FLi in Fm-3m, no. 225, stretched along [100], otherwise unconstrained | r²SCAN (remark: past the first instability in r2SCAN) | d_min(Li–F) at peak stress (neighbor pairs of the unstrained lattice) 1.93 Å | maximum Li–F bond length at peak stress (bonds as defined in the unstrained crystal) 2.34 Å